Simulation summary

At the r²SCAN level, a nearest-neighbor Ti_Hf–C_O pair in monoclinic hafnium(IV) oxide (#14) (remark: C_O–Ti_Hf(+6) may not be converged) shows a metastable transition level ε(6+/5+) measured from the VBM of 1.97 eV.